| formula | space group | system | method | remark | result |
|---|---|---|---|---|---|
| clean Ru(10-10) | - | ordered monolayer of the amine C6H7N (R-NH2 → RNH2*, R = phenyl) | optB88-vdW on rev-vdW-DF2 geometries | this kind of calculation missed its lab check; at one density or more, a ring has leant over, and binds through its carbons | molecular surface concentration (3.49 or 4.36, whichever has the lower energy per molecule) 3.49 molecules/nm² |
| amorphous In-Zn oxide (In:Zn = 1:1) | - | O atom (bonded to 2 In and 2 Zn; 3.17 Å from the defect) at interstitial H (charge -1; as H on metal; nearest metals Zn at 1.6 Å, In at 2.0 Å, In at 2.7 Å, Zn at 2.7 Å and Zn at 2.8 Å) | HSE06 on r²SCAN geometries | such values missed their lab check; a learned potential made the glass; usually not the lowest form at this charge; includes a lasting rearrangement of the glass | oxygen-17 quadrupolar coupling C_Q -2.40 MHz |
| reaction Rh(EtCp)* + O* → Rh(cyclo[C(CHCH3)CHCHCHCH])* + OH* on Rh(100) | - | - | harmonic transition-state theory on optB88-vdW//rev-vdW-DF2 | the same calculation in rev-vdW-DF2 missed its lab check on barriers; the barrier may be too low, as DFT didn't follow the whole path | common logarithm of the rate constant of the forward reaction in s⁻¹ per site, at 200 °C and unit coverages 3.8; common logarithm of the rate constant of the forward reaction in s⁻¹ per site, at 300 °C and unit coverages 5.4; common logarithm of the rate constant of the forward reaction in s⁻¹ per site, at 400 °C and unit coverages 6.5 |
| wurtzite GaN | P6$_{3}$mc, no. 186 | ($\mathrm{Mn_{Ga}}$ + $\mathrm{Mg_{Ga}}$) complex, charge -1, Cs symmetry, local vibrational mode: the 4th highest of 4, in a phonon gap | r2SCAN | - | fractional contribution of the defect's magnesium atom to the kinetic energy of the mode 0.32; mode kinetic energy fraction on the larger contributor of 2 nearby Ga atoms 0.09; squared amplitude of the normalized mass-weighted eigenvector on a nearby Ga atom (smaller value of 2 such atoms) 0.08; kinetic energy fraction of the mode localized on a Mn atom near the defect 0.08; squared amplitude of the normalised mass-weighted eigenvector on one N atom at a distance of 2.08 Å from the defect Mg 0.04; polar angle θ of the displacement relative to c (defect Mg) 56 deg |
| InGaZnO$_{4}$ with an amorphous structure | - | H that isn't a hydroxyl's at an O vacancy holding one H (charge 0; with one electron trapped on metals) | HSE06 on r²SCAN geometries | not checked against measurements; a learned potential made the glass; such forms are almost never the stable ones; most sites may ionize in a larger cell; some sites aren't minima in HSE06; some sites ionize in HSE06; some sites have a separate and much higher structure than the next lower charge's | Fermi contact term for ¹H, mean over the 3 sites bonded to 2 In 70 MHz; A$_{iso}$, ¹H (mean, 3 sites bonded to 1 In and 1 Ga) 68 MHz; A$_{iso}$, ¹H (mean, 6 sites bonded to 1 In and 1 Zn) 54 MHz; Fermi contact term for ¹H, mean over the 6 sites bonded to 2 Zn 58 MHz |
| 2H-AlN | - | $\mathrm{Na_{Al}}$ defect, charge +2, spin 1, about C3v symmetry, nucleus: Al with 4 N at 1.87 to 1.91 Å, 3.25 Å from the atom with the most spin, mean of 3 alike | PBEsol on HSE06 geometries | the ground state is unsure; may be spin-contaminated | quadrupole coupling constant C$_{Q}$(²⁷Al) 4.59 MHz; Voronoi spin population of the atom -0.001 electrons |
| HfO$_{2}$(-111) (monoclinic, fluorinated, F coverage 18.3 nm⁻²) | - | surface F atom (bonded to Hf, and to In of the adsorbate; 0.1 Å above the adsorbate-free surface's top heavy atom) beside intact adsorbed InMe3, surface concentration Γ = 0.76 nm⁻² | HSE06 ΔSCF on r²SCAN+rVV10 geometries | its lab check passed, but had no case like this; the surface is metastable, as it has a lower form; partly dissociated, with a bond stretched by over 18%; at best metastable, as a reacted form is lower; a bond of the surface opens | E$_{B}$(F 1s) (adsorbate-free surface E$_{vac}$ = 0, calibrated to one experimental line) 692.10 eV |
| amorphous oxide with a metal composition of In:Ga:Zn = 4:1:1 | - | Ga atom (bonded to 5 O; 3.87 Å from the defect) at an O vacancy with one H 4.1 Å away (charge -1; as H on metal; the missing O was bonded to 3 In and 1 Ga; the metals nearest to the vacant site are In at 1.6 Å, In at 1.7 Å, In at 2.5 Å, In at 3.3 Å and In at 3.4 Å) | LAK on r²SCAN geometries | such values missed their lab check; a learned potential made the glass; it may ionize in a larger cell; metals trap two of the electrons, and in HSE06 such forms are almost never as stable as charge +1 | quadrupole interaction constant C_Q of the ⁷¹Ga nucleus 14.5 MHz |
| amorphous oxide with a metal composition of In:Ga:Zn = 3:2:1 | - | Zn atom (bonded to 4 O; 3.80 Å from the defect) at an O vacancy holding two H (charge +2; as one H on metal and a hydroxyl; the missing O was bonded to 1 In, 1 Ga and 1 Zn; nearest metals Zn at 1.9 Å, Ga at 1.9 Å, In at 2.3 Å, Ga at 3.3 Å and In at 3.7 Å) | r2SCAN | not checked against measurements; a learned potential made the glass; without the cell's charged background, about 0.2 eV higher per unit of positive charge; with the core hole its sign may differ | initial-state Zn 1s core-level shift (CLS) from the mean Zn binding energy in the defect-free film 0.29 eV; initial-state zinc 1s core-electron binding energy minus that of the same atom without the defect 0.07 eV |
| ZrHfO$_{4}$ | Pc, no. 7 | ($\mathrm{Ta_{Hf}}$ + $\mathrm{Mg_{Hf}}$) complex, polar orthorhombic phase, Hf and Zr in alternate (001) planes, charge 0, spin 1/2, about C1 symmetry, nucleus: O with 2 Zr at 2.05 to 2.13 Å and 1 Hf at 2.15 Å, 2.8 Å from the atom with the most spin | r²SCAN on HSE06 geometries | - | eQV_zz/h at the ¹⁷O nucleus 2.03 MHz; Voronoi spin population of the atom 0.025 electrons |
| amorphous oxide of Ga and Zn in the atomic ratio 1:5 | - | O atom (bonded to 2 Ga and 1 Zn; 3.18 Å from the defect) at interstitial H (charge -1; as H on metal; nearest metals Zn at 1.6 Å, Zn at 1.8 Å, Zn at 3.1 Å, Zn at 3.2 Å and Ga at 3.3 Å) | r2SCAN | such values missed their lab check; a learned potential made the glass; usually not the lowest form at this charge; the sign means little, as η is near 1 | oxygen-17 quadrupolar coupling C_Q -4.52 MHz; quadrupolar asymmetry parameter η$_{Q}$ 0.98 |
| decomposition of Si$_{3}$H$_{8}$* to SiH$_{3}$SiH$_{2}$SiH$_{2}$* + H* over silicon-terminated NbSi$_{2}$(10-12) with preadsorbed iodine (5.2 atoms/nm²) | - | supercell area of 1.53 nm² | harmonic transition-state theory on optB88-vdW//rev-vdW-DF2 | the same calculation in rev-vdW-DF2 missed its lab check on clean surfaces' barriers; the surface itself rearranges; the layer rearranges into a higher form than its reference, and a lower one may exist; any barrier to entering the layer is left out; no saddle, as the path falls straight to the products | log10 of the reactive uptake coefficient at 300 °C, excluding site blocking by the layer -1.4 |
| Ge self-diffusion along the Σ9 (221)[1-10] symmetric tilt grain boundary in diamond-cubic Ge | - | defect charge 0 | PBEsol | not checked against measurements | E$_{m}$^vac along [1-10] for Ge 0.24 eV; E$_{m}$^vac along [11-4] for Ge 0.45 eV; Ge self-interstitial migration energy along [11-4] 0.90 eV |
| clean Ta(110) | - | ordered monolayer of the carboxylic acid C12H24O3 (R-COOH → RCOO* + ½ H2, R = 11-hydroxyundecyl), areal density 4.35 nm⁻², 1-molecule supercell | optB88-vdW on rev-vdW-DF2 geometries | this kind of calculation missed its lab check; such changes were mostly too negative; noisy by about 0.05 eV; a carboxylate has bent over, and binds through its carbon too | ΔΦ -1.12 eV |
| monoclinic Ga$_{2}$O$_{3}$ | - | ($\mathrm{V_{O}}$ + $\mathrm{Ca_{Ga}}$) complex, Ga site with 6 O neighbours at a mean 2.00 Å and O site with 3 Ga neighbours at a mean 1.87 Å, magnetic moment 1 μ_B at q = 0 and 0 μ_B at q = -1, metastable configuration at q = 0 | HSE06 | one charge is never the lowest (negative U); the host also self-traps holes; such energies were too low in their lab check | vertical optical emission energy, defect to valence band, charge -1 before capture 0.92 eV; vertical optical ionization energy, hole to the valence band, initial charge state 0 3.71 eV |
| tetragonal HfSiO$_{4}$ | I4$_{1}$/amd, no. 141 | $\mathrm{Ce_{Hf}}$ defect | r2SCAN | - | number of unpaired electrons per defect of charge 0 0.0; number of unpaired electrons per defect of charge -1 1; local magnetic moment on the Ce atom in charge state -1, within its PAW sphere 0.95 Bohr magnetons |